Computed values

Formula	Symmetry	System	Theory	Zn-P bond length (4 nearest P atoms) [Å]	Zn–P bond-stretching stiffness for each of the 4 P atoms closest to Zn [eV/Å²]
zinc-blende GaP	F-43m	Zn on Ga's site, charge -1	GGA-PBEsol	2.34	5.1